TlCaInCl6 (P-31c); r²SCAN+rVV10; volume per atom 30 Å^3/atom
ZrRh3Ge2 (P63/mmc); r2SCAN; imaginary part of the interband dielectric function at 3 eV 22; imaginary part of the interband dielectric function at 5 eV 8.6
melilite-type Ba2MnSi2O7; r²SCAN+U; elastic stiffness constant C11 138 GPa; elastic stiffness constant C12 74.4 GPa; elastic stiffness constant C13 60.8 GPa; elastic stiffness constant C33 125 GPa; elastic stiffness constant C44 39.8 GPa; elastic stiffness constant C66 42.8 GPa
GeI3Br (Pmn21); r²SCAN+rVV10; mean Bader effective charge Q_B of Ge 1.10 e; mean Bader effective charge Q_B of I -0.23 e; mean Bader effective charge Q_B of Br -0.41 e